Sn3Si7 (I-4m2), -3% uniaxial strain along [110] by r²SCAN => mean transverse normal strain 0.917 %